DFT results

Crystal, Symmetry, Case, Method, Remark, Electron effective mass [m_0]
C6 Cl4 S4, P2_1/c, +1.2% uniaxial strain along [001], rVV10, -, 1.46
C10H34N4Li2O22P4, P-1, -, rVV10, doubtful: the cell isn't fully relaxed, 6.38
Ca2 Hf1 S4, Pbam, on the lattice of Sr2HfS4, PBEsol, -, 0.54
Ag2BaNb2O7, I4/mmm, -, TASK, -, 0.53
Ga2 S1 Te2, Imm2, -, r²SCAN+D3(BJ), -, 0.31
carbon disulfide, Pbcn, -, HSE06+D3, doubtful, 1.52
H2 Li2 O1 S1, P1, P1 order with 58% unlike pairs, PBEsol, -, 0.51
C8H6O4S2W, P-1, at 3 GPa, optB86b-vdW, -, 3.05